TaI* + H* → Ta* + HI* on an Si-terminated TaSi₂(101̄2) slab was studied in harmonic transition-state theory on r2SCAN+rVV10//rev-vdW-DF2 (remark: the same calculation in rev-vdW-DF2 missed its lab check on barriers), where its log10(kf/s⁻¹) at 200 °C, per site at unit coverages equals -18.1, its log10(kf/s⁻¹) at 300 °C, per site at unit coverages equals -12.6, its log10(kf/s⁻¹) at 400 °C, per site at unit coverages equals -8.7 and its log₁₀(k_−1/s⁻¹), reverse step, per site with θ = 1 for each reacting adsorbate, T = 300 °C equals 12.1.
Interstitial H complexed with interstitial O in bixbyite In₂O₃ (charge +1, C1 symmetry, atom: the defect's O, with 1 H, 1 O and 2 In as neighbours) was studied in r²SCAN, where its highest single-atom vibrational wavenumber with all other atoms frozen equals 683 1/cm, its middle principal Einstein frequency of the atom with the rest of the lattice held fixed equals 511 1/cm and its lowest vibrational wavenumber from the single-atom partial Hessian (all other atoms frozen) equals 267 1/cm.
A Re dopant on a Zr site in monoclinic ZrO₂ (net spin 0 μB at charge +3 and 1 μB at charge +2) was studied in HSE (remark: from an extrapolated curve; such barriers missed their lab check, and real ones can be far lower), where its classical electron-capture energy barrier from the crossing of the configuration-coordinate curves, initial charge +3 equals 2.26 eV.
Within HSE, a Mg dopant on a Hf site in monoclinic HfO₂ (charge -1, spin 1/2, about C1 symmetry, nucleus: O with 3 Hf at 2.03 to 2.16 Å, 2.82 Å from the atom with the most spin) (remark: this charge is never the stable one) is found to have a smallest-magnitude principal value of the ¹⁷O hyperfine tensor of -0.08 MHz, an intermediate-magnitude principal value of the ¹⁷O hyperfine tensor of 0.27 MHz, a ¹⁷O HFC principal value Aii (greatest in magnitude) of -19.4 MHz and a core-polarization contribution to the ¹⁷O isotropic hyperfine coupling constant of 5.36 MHz.